Crystal, Space group, Case, Method, Elastic Debye temperature [K]
IrCu2Ga, P4/mmm, -, HSE06, 358.6
triclinic AlBr3Cl3Rb, P1, -, MACE-MPA-0 (machine-learned potential), 107.5
rhombohedral AgBa2Sb, R3m, -, LDA, 135.7
orthorhombic Ge2O8TiZr, Immm, -, PBEsol, 688.0
Rb2PdCl3Br, Amm2, -, PBEsol, 151.9
BaIr2B2, Fddd, -, PBEsol, 332.9
monoclinic Cd2I6LiNa, Cm, -, PBEsol, 104.9
monoclinic HgMgS4Sn2, P2/m, -, r2SCAN, 205.9
trigonal GeLiP, P3m1, -, PBEsol, 348.7
orthorhombic AsGa5P4, Imm2, -, PET-OMAD-S (machine-learned potential), 379.9
orthorhombic GeSi4Sn3, Amm2, -, LDA, 348.8
tetragonal Al2GaInP4, P-4m2, -, r2SCAN, 440.5
rhombohedral LaPd2Si, R-3m, -, HISS, 219.2
tetragonal Ba2Br2CaClSb, P4/mmm, -, rev-vdW-DF2, 198.4
tetragonal InTa3, P4/mmm, -, rev-vdW-DF2, 286.1
Cd2SnSiBi4, I-4, -, PBEsol, 140.9
tetragonal Cs3RbTe2, P-4m2, -, PBEsol, 96.34
triclinic AuI7Sn2, P-1, -, MACE-MPA-0+D3(BJ) (machine-learned potential), 108.0
cubic AgRh2Sn, Fm-3m, -, PBEsol, 313.2
Sr2AuCu, Fm-3m, -, PBEsol, 187.6
orthorhombic HfN4Zr3, Pmmm, -, PBEsol, 624.3
tetragonal MoV, P4/nmm, superlattice period 2 + 2, PBEsol, 441.3
Zr2N, R-3m, -, PBEsol, 299.3
orthorhombic GeSc3Te2, Immm, -, HSE06, 331.6